clean (111) surface of rhodium, C atom (in C5H5; bonded to H and 2 C, and to Rh of the surface; one of 5 alike) of reacted MgCp2 (split into C5H5Mg (on Rh) and C5H5 (on Rh)), coverage 1.01 × 10¹⁴ cm⁻² by RPBE ΔSCF on r2SCAN+rVV10 geometries (remark: not checked against measurements; other products may be lower) => core-level C 1s binding-energy shift (relative to C bonded to H, 2 C and Mg in gaseous MgCp2, after adding the adsorbate-free surface's work function) -0.82 eV
bare, unpassivated (0001) surface of the α polymorph of Al₂O₃, C atom (in C2H5Zn; bonded to 2 H, C and Zn) of reacted ZnEt2 (split into C2H5Zn (on O) and C2H5 (on Al)), coverage 0.73 × 10¹⁴ cm⁻² by HSE06 ΔSCF on r2SCAN+rVV10 geometries (remark: not checked against measurements; other products may be lower) => core-level C 1s binding-energy shift (relative to C bonded to 2 H, C and Zn in gaseous ZnEt2) -0.67 eV
bare RuAl(110), C atom (bonded to O and Co) of intact adsorbed Co(CO)3(NO), coverage 1.00 per nm² by PBEsol ΔSCF on r2SCAN+rVV10 geometries (remark: not checked against measurements; at best metastable, as a reacted form is lower) => core-level C 1s binding-energy shift (relative to C bonded to O and Co in gaseous Co(CO)3(NO), after adding the adsorbate-free surface's work function) -3.16 eV
α-cristobalite SiO2(101) with 4.9 single silanols per nm², C atom (in C3H9O3Si; bonded to 3 H and O; one of 3 alike) of the adsorbed product of the step O-H* + SiPh(OMe)3 → O-Si(OMe)3* + C6H6, coverage 0.61 per nm² by r2SCAN ΔSCF on r2SCAN+rVV10 geometries (remark: not checked against measurements; the product may have lower forms) => core-level C 1s binding-energy shift (relative to C bonded to 3 H and O in gaseous SiPh(OMe)3) 0.24 eV, initial-state part of the C 1s shift (relative to C bonded to 3 H and O in gaseous SiPh(OMe)3) 0.72 eV, final-state (screening) part of the C 1s shift (relative to C bonded to 3 H and O in gaseous SiPh(OMe)3) -0.48 eV
4H-SiC [P6₃mc], F_C–C_Si complex, 4H polytype, charge +3, on the Si site with 4 C at 1.88 to 1.89 Å and the C site with 4 Si at 1.88 to 1.90 Å, atom: C with 3 C at 1.52 to 1.53 Å, part of the defect by HSE06 ΔSCF on r2SCAN geometries (remark: such values missed their lab check) => core-level C 1s binding-energy shift (relative to the mean over C's sites in the perfect crystal) 4.63 eV
a-Si₃N₄ with 4.3 NH₂/nm² and 4.3 NH/nm², C atom (bonded to 3 H and In; one of 3 alike) of intact adsorbed InMe3, coverage 0.86 × 10¹⁴ cm⁻² by PBEsol ΔSCF on r2SCAN+rVV10 geometries (remark: not checked against measurements; one small patch, and a learned potential made the glass; the surface is metastable, as it has a lower form; at best metastable, as a reacted form is lower) => core-level C 1s binding-energy shift (relative to C bonded to 3 H and In in gaseous InMe3) -2.05 eV
bare Si(100), with buckled dimers (p(2×2)), C atom (bonded to H and 2 C, and to Si of the surface; one of 2 alike) of intact adsorbed benzotriazole, coverage 0.85 per nm² by HSE06 ΔSCF on r2SCAN+rVV10 geometries (remark: not checked against measurements) => core-level C 1s binding-energy shift (relative to C bonded to H and 2 C in gaseous benzotriazole, 1.38 and 1.41 Å from its heavy neighbours) -0.59 eV
hydroxylated m-HfO₂(1̄11) with terminal and bridging OH coverages of 2.3 and 2.3 nm⁻², C atom (bonded to H, C and S; one of 2 alike) of intact adsorbed thiophene, coverage 0.76 × 10¹⁴ cm⁻² by r2SCAN ΔSCF on r2SCAN+rVV10 geometries (remark: not checked against measurements) => core-level C 1s binding-energy shift (relative to C bonded to H, C and S in gaseous thiophene) -0.66 eV, initial-state part of the C 1s shift (relative to C bonded to H, C and S in gaseous thiophene) 0.57 eV, final-state (screening) part of the C 1s shift (relative to C bonded to H, C and S in gaseous thiophene) -1.23 eV
clean monoclinic ZrO₂(1̄11) surface, C atom (in C4F4; bonded to 2 F and C, and to O of the surface) of reacted hexafluorobutadiene (split into C4F4 (on O and Zr) and 2 × F (on Zr)), coverage 0.75 × 10¹⁴ cm⁻² by r2SCAN ΔSCF on r2SCAN+rVV10 geometries (remark: not checked against measurements; other products may be lower) => core-level C 1s binding-energy shift (relative to C bonded to 2 F and C in gaseous C4F6) -0.02 eV, initial-state part of the C 1s shift (relative to C bonded to 2 F and C in gaseous C4F6) 1.05 eV, final-state (screening) part of the C 1s shift (relative to C bonded to 2 F and C in gaseous C4F6) -1.07 eV
diamond (C), Hᵢ–Sn_C complex, charge +1, atom: C with 4 C at 1.54 to 1.55 Å and 1 Sn at 2.57 Å, 1.8 Å from the defect by r2SCAN ΔSCF (remark: such values missed their lab check) => core-level C 1s binding-energy shift (relative to the perfect crystal) 1.42 eV, initial-state part of the C 1s shift (relative to the perfect crystal) 1.59 eV, final-state (screening) part of the C 1s shift (relative to the perfect crystal) -0.17 eV
clean AlN(101̄0) slab, C atom (bonded to H and 2 C; one of 5 alike) of intact adsorbed aniline, coverage 1.08 × 10¹⁴ cm⁻² by r2SCAN ΔSCF on r2SCAN+rVV10 geometries (remark: not checked against measurements) => core-level C 1s binding-energy shift (relative to C bonded to H and 2 C in gaseous aniline, 1.39 and 1.40 Å from its heavy neighbours) 0.47 eV, initial-state part of the C 1s shift (relative to C bonded to H and 2 C in gaseous aniline, 1.39 and 1.40 Å from its heavy neighbours) 1.71 eV, final-state (screening) part of the C 1s shift (relative to C bonded to H and 2 C in gaseous aniline, 1.39 and 1.40 Å from its heavy neighbours) -1.24 eV
clean (111) surface of copper, C atom (bonded to H, 2 C and Hf; one of 5 alike) of intact adsorbed HfCp(NMe2)3, coverage 0.67 × 10¹⁴ cm⁻² by RPBE ΔSCF on r2SCAN+rVV10 geometries (remark: not checked against measurements; a charge-transfer final state, so the main line may lie higher) => core-level C 1s binding-energy shift (relative to C bonded to H, 2 C and Hf in gaseous HfCp(NMe2)3, after adding the adsorbate-free surface's work function) 0.07 eV